At the rev-vdW-DF2 level, the band of the antisymmetric Si-C stretch of CH3 bonded to Si (mixed with the rock of CH3 bonded to Si; one mode per cell) at the reacting site before the step O-SiMe3* + MgCp2 → O-Mg(C5H5)* + Si(C5H5)Me3 (earlier: SiMe3(NMe2) binds at O-H and loses NMe2 as HNMe2) on (101) surface of α-cristobalite SiO2 with 4.9 Q³ silanols/nm² (1.6 nm² cell) (remark: such values missed their lab check in r2SCAN+rVV10; less sure, as it couples to atoms that were held) shows an ω_harm of 678 cm-1.